Calculated properties

GdY2H4 in #166
functional: r²SCAN
highest magnetic moment on any atom: 7.08 μB
magnetisation μ_0M: 0.90 T
abs(P(E_F)): 23 %
energy of the lowest non-ferromagnetic order relative to the ferromagnetic state: 2 meV per magnetic atom

Ag5Fe3In2S10 in Pm
functional: r2SCAN+rVV10
highest magnetic moment on any atom: 3.44 μB
magnetisation μ_0M: 0.00 T
energy of the lowest non-ferromagnetic order relative to the ferromagnetic state: -402 meV per magnetic atom